{"compound": "hydroxylated monoclinic ZrO₂ (001) surface with 7.5 bridging OH/nm², after uptake of 1.9 HF/nm²", "system": "in-plane supercell area: 1.07 nm2", "method": "r2SCAN+rVV10", "remark": "from a provisional projection", "mean ICOHP of the intact O–Zr back bonds before modification, for surface O bonded to 1 H of the added atoms [eV]": -6.25, "average O-Zr back-bond ICOHP after surface modification (unbroken bonds, surface O with 1 added H) [eV]": -3.79}